Simulation summary

Formula & Case & Functional & Remark & Core-level Ti 2p3/2 binding-energy shift (relative to the substrate's own line) [eV] \\
\hline
bare (100) face of TiN & surface Ti atom (bonded to H and 5 N; 0.1 Å above the adsorbate-free surface's top heavy atom) beside reacted HBr (split into Br (on Ti) and H (on Ti)), coverage 0.86 per nm² & RPBE ΔSCF on r²SCAN+rVV10 geometries & its lab check passed, but had no case like this; other products may be lower & 0.19 \\